Computed values

In experiments on Rb2MgF4 (I4/mmm), a = 4.055, c = 13.79 Å (K2NiF4 type). r²SCAN gives K2NiF4-type Rb2MgF4 (I4/mmm) a density of 3.999 g/cm³, a mean distance to the nearest neighbour of 2.244 Å, a lattice constant a of 4.043 Å, a lattice constant c of 13.78 Å and a mean distance from the Mg site to its 6 nearest neighbours of 2.011 Å.